Computed values

- ordered Ga0.25Al0.75P (P-43m), gallium-site arsenic, chemically ordered alloy: DD-RSH-CAM emission width at 300 K (electron capture at charge +2) 0.28 eV
- Al7BN8 (Cm), aluminum-site gold, ordered alloy, Wyckoff position 4b, coordinated by 4 N at an average distance of 1.90 Å: HSE06 (remark: a charge may not be stable) emission width at 300 K (electron capture at charge -1) 0.61 eV
- ordered Ga0.75Al0.25P (P-43m), gallium-site palladium, chemically ordered alloy: HSE06 emission width at 300 K (electron capture at charge 0) 0.25 eV